pristine Ir(111) surface, reaction BCl3 → BCl2* + Cl* (dissociative adsorption), 1.02 nm² surface cell | r2SCAN+rVV10 | Bader partial charge of the reacting iridium atom at the transition state 0.12 e | Bader partial charge of the reacting boron atom at the transition state 1.43 e | Bader partial charge of the reacting chlorine atom at the transition state -0.43 e
clean IrO2(110) slab, etch step CH3F(g) → CH3 (on 1 O) + F (on 1 Ir) (CH3F breaking its C-F bond), 1.20 nm² surface cell | r2SCAN+rVV10 (remark: a structure isn't fully relaxed) | atomic charge of the reacting Ir atom at the transition state from Bader analysis 1.87 e | atomic charge of the reacting O atom at the transition state from Bader analysis -0.84 e | atomic charge of the reacting C atom at the transition state from Bader analysis 0.13 e | atomic charge of the reacting F atom at the transition state from Bader analysis -0.60 e